{"compound": "Mg2PdO4", "space_group": "Imma", "system": "neutral Mg vacancy (4-fold site), 56-atom cell", "method": "r2SCAN+D3(BJ)", "net spin moment of the cell [μB]": 1.931, "largest spin moment on one atom [μB]": 0.527}
{"compound": "YbAl2Si2", "space_group": "P-3m1, #164", "method": "r²SCAN", "theoretical band gap [eV]": 0.0}
{"compound": "Hf2In4Ga", "space_group": "P4/mbm", "system": "neutral Ga vacancy, 28-atom cell", "method": "GGA-PBEsol", "density of states within about 0.4 eV of the Fermi level [states/eV per atom]": 0.581}
{"compound": "In4Ga2PAs5", "space_group": "Pmm2, #25", "system": "neutral In vacancy (site 3 of 4), 24 atoms per supercell, pure elements as reference", "method": "LDA", "remark": "doubtful: it includes the strain energy of another functional's geometry", "defect formation energy [eV]": 3.7}
{"compound": "Ni2CuAl4", "space_group": "R3m, #160", "method": "PET-OMat-S (machine-learned potential)", "shear modulus (Hill average) [GPa]": 44.68, "Young's modulus (Hill average) [GPa]": 119.0, "elastic constant C11 [GPa]": 160.2, "elastic constant C12 [GPa]": 100.3, "elastic constant C13 [GPa]": 70.73, "elastic constant C33 [GPa]": 271.4}
{"compound": "Pt12AuSb3", "space_group": "P4/mmm, #123", "system": "neutral Pt vacancy (site 1 of 5), supercell of 32 atoms", "method": "r²SCAN", "density of states within about 0.4 eV of the Fermi level [states/eV per atom]": 0.440}
{"compound": "ZnAl", "space_group": "P4/mmm, #123", "system": "substitutional Cu on the Zn site, substituted fraction x = 1/16", "method": "GGA-PBEsol", "density of states within about 0.4 eV of the Fermi level [states/eV per atom]": 0.312}
{"compound": "K2Na2SeTe", "space_group": "P4mm, #99", "system": "substitutional As on the Te site, substituted fraction x = 1/8", "method": "HSE", "theoretical gap between filled and empty levels [eV]": 1.096, "net spin moment of the cell [μB]": 1, "largest spin moment on one atom [μB]": 0.335}
{"compound": "(110) Rb2PbO3 surface", "space_group": "Pnma, #62", "system": "film thickness 7.9 Å", "method": "PBEsol+D3", "electron affinity [eV]": 2.2}
{"compound": "Ru2CoCu4Al", "space_group": "R3m", "system": "Pd substituting for Ru (next to 3 Al, 1 Co, 7 Cu and 3 Ru), 1 in 8", "method": "LDA", "remark": "doubtful: it includes the strain energy of another functional's geometry", "substitution energy [eV]": -1.0}
{"compound": "(100) TiTaSi surface", "space_group": "P4/nmm, #129", "system": "film thickness 10.7 Å", "method": "PET-MAD-S 1.6 (machine-learned potential)", "surface energy [J/m2]": 2.4}
{"compound": "Hf2Ti2N3", "space_group": "P-1, #2", "system": "neutral N vacancy (next to 3 Hf and 3 Ti), 35 atoms per supercell, pure elements as reference", "method": "HSE", "remark": "doubtful: it includes the strain energy of another functional's geometry", "defect formation energy [eV]": 3.6}